Calculated properties

(10-10)-oriented MgCuP surface (space group P-62m), film 16.3 angstroms in thickness / PBEsol / γ_surf 1.2 J/m^2
(10-10)-oriented ZrCuAl surface (space group P-62m), film 22.7 angstroms in thickness / r2SCAN+D3(BJ)-ATM / γ_surf 2.4 J/m^2
Ta2MoPd (space group P4/mmm), (110) surface, 4.6 Å film / EAM (force field) / γ_surf 1.9 J/m^2
(010)-oriented K3Na2I5 surface (space group Immm), film 10.3 angstroms in thickness / HSE12s (remark: doubtful: it includes the strain energy of another functional's geometry) / γ_surf 0.1 J/m^2
(100)-oriented Au2Cu surface (space group Pnma), film 8.3 angstroms in thickness / PBEsol / γ_surf 1.3 J/m^2
(010)-oriented HfZr3N2 surface (space group Amm2), film 3.8 angstroms in thickness / MACE-MPA-0 (machine-learned potential) / γ_surf 1.9 J/m^2
(001)-oriented Ti4MoC4 surface (space group I4/m), film 8.6 angstroms in thickness / HSEsol+SOC (remark: doubtful: it includes the strain energy of another functional's geometry) / γ_surf 1.9 J/m^2
(10-10)-oriented Ca6NiAs2 surface (space group P-62m), film 13.6 angstroms in thickness / PET-OMat-S (machine-learned potential) / γ_surf 0.3 J/m^2
(010)-oriented Cd3S2Te surface (space group Fdd2), film 12.8 angstroms in thickness / PET-MAD-S 1.6 (machine-learned potential) / γ_surf 0.3 J/m^2
(010)-oriented Fe2Pt2PdNi surface (space group Cm), film 7.6 angstroms in thickness / r2SCAN / γ_surf 2.2 J/m^2
(001)-oriented BeTl2GeTe4 surface (space group I-42m), film 6.5 angstroms in thickness / PET-OMat-S (machine-learned potential) / γ_surf 0.4 J/m^2
(010)-oriented Rb2PdPtO4 surface (space group Amm2), film 9.7 angstroms in thickness / HSE06 (remark: doubtful: it includes the strain energy of another functional's geometry) / γ_surf 0.2 J/m^2
(100)-oriented CsTaSBr4 surface (space group C2), film 16.9 angstroms in thickness / PET-MAD-S 1.6 (machine-learned potential) / γ_surf 0.0 J/m^2
HfTiCu (space group I4mm), (110) surface, 6.4 Å film / r2SCAN+D3(BJ)+SOC (remark: doubtful: it includes the strain energy of another functional's geometry) / γ_surf 2.5 J/m^2
Ru3Ir (space group Imm2), (100) surface, 6.8 Å film / LDA (remark: doubtful: it includes the strain energy of another functional's geometry) / γ_surf 4.2 J/m^2
(010)-oriented Ag2Al surface (space group Cm), film 7.3 angstroms in thickness / r2SCAN / γ_surf 1.1 J/m^2